BLYP+U gives Cl6RbTa (C2/m) (remark: doubtful) a mean electron mass of 1.79 m_e.

MS2 gives AgAl2CuTe4 (Ama2) (remark: doubtful: it includes the strain energy of another functional's geometry) an energy of formation of -0.29 eV/atom.

SevenNet-l3i5 (machine-learned potential) predicts that LuCu6O8 (Fm-3m) (remark: without LO-TO splitting) has a top optical phonon of 511 cm-1.

vdW-DF-C09 predicts that Cu5HgPt4 (P4/mmm) has a density of states within about 0.2 eV of the Fermi level of 0.650 states/eV per atom.

rev-vdW-DF2 gives ILuS (R-3m) a density of 6.232 g/cm³, a mean distance to the nearest neighbour of 2.815 Å, a lattice constant a of 4.345 Å, a lattice constant c of 32.65 Å and a mean distance from the Lu site to its 4 nearest neighbours of 2.661 Å. Measurements on ILuS (hexagonal) find a density of 5.7 g/cm³ (X-ray density).

r2SCAN+D3(BJ) gives C18H16N4O2 (P-1) (at 6 GPa) a longest distance from H to its first shell of neighbours of 1.089 Å and a change in volume of -18.92 %.

DFT-LDA gives NiCo6Ge (P-6m2) (-1.5% biaxial strain in the (0001) plane) a net moment of 1.05 μB/atom.

DFT (PBEsol) predicts that B2Ni5 (Cmmm) (spins alternating (100) planes) (remark: doubtful: a label or description may not fit the structure that was computed) has a volume of 9.0 Å³/atom.